Calculated properties

cesium rubidium indium fluoride Cs2RbInF6 (Fm-3m), ε_[111] = -1.5%, uniaxial | PBE+D3(BJ) | theoretical band gap: 5.6 eV
TaN (tantalum(III) nitride) (P63mc) | PET-MAD-S 1.6 (machine-learned potential) | Hill-averaged shear modulus GH: 87.03 GPa | Young's modulus E in the Hill approximation: 235.8 GPa | stiffness matrix element C11: 350.9 GPa | stiffness matrix element C12: 215.9 GPa | stiffness matrix element C13: 173.2 GPa | stiffness matrix element C33: 671.2 GPa [experiment: TaN (hexagonal): Young's modulus 590 GPa]
LaScAl2O6 (Imm2), +1.5% uniaxial strain along [001] | DFT-PBE | mean atomic volume: 11 Å3/atom
InGa5As5Sb (P3m1) | GFN1-xTB (tight binding) (remark: without LO-TO splitting) | highest phonon wavenumber at q = 0 (without LO–TO splitting): 256 cm^-1
indium gallium oxide InGa3O6 (Cm) | GFN1-xTB (tight binding) | mean atomic volume: 13 Å3/atom
HfSiO4 (hafnium(IV) silicate) (P63mc) | HSE03 | theoretical band gap: 6.1 eV [experiment: HfSiO4 (amorphous): band gap 6.0 eV]
hafnium tin oxide HfSnO4 (Cmmm), +3% isotropic strain within the (001) plane | DFT-PBEsol | strain energy: 21.86 meV per atom | average in-plane stress (tensile positive): 9.381 GPa
ZrNbBSi (R3m) | PET-OMat-S (machine-learned potential) | bulk modulus B0: 154 GPa
NaLaHfZrO6 (I-4) | HSE06@PBE | theoretical minimum vertical band gap: 5.883 eV
In (Im-3m) | r²SCAN+rVV10 (remark: doubtful) | average Fermi velocity: 16.12 10⁵ m/s
cubic barium metatitanate (Pm-3m) | DFT (LDA) (remark: doubtful) | hole eff. mass (directional harmonic avg.): 1.085 mₑ
TlRbNiF4 (I4mm) | DFT-PBEsol | formation energy per atom: -2.0 eV/atom
LuCuSn (P63mc), -1.6% biaxial strain in the (10-10) plane | PET-OMAD-S (machine-learned potential) | mean atomic volume: 20 Å3/atom
FeTe (ferrous telluride) (P63/mmc), same cell size and shape as MnTe | AM05 | total magnetic moment per atom: 0.0 μB per atom
In3P2As (Cc) | DFT-PBE (remark: doubtful: it includes the strain energy of another functional's geometry) | formation energy per atom: -0.2 eV/atom
InBSeF4 (F-43m) | DFT-PBEsol | mean atomic volume: 13 Å3/atom